First-principles data

According to r2SCAN+rVV10, Rb₃As₉P₂ (Pbcn) has a decomposition energy (negative if stable) of 12 meV/atom. At the r2SCAN+U level, TiFeBiCaO₆ (R3) (remark: with spin-orbit coupling) shows a decomposition energy (negative if stable) of 42 meV/atom. At the r2SCAN+rVV10 level, Sn₂BeZnCs₄Te₈ (Cc) shows a decomposition energy (negative if stable) of 2 meV/atom and a cohesive energy Ec of 3.02 eV atom⁻¹. At the r2SCAN meta-GGA level, GaPr₄La₂Li₂ (I4/mmm) shows a decomposition energy (negative if stable) of 48 meV/atom and a density of states at the Fermi level of 0.67 per eV per atom.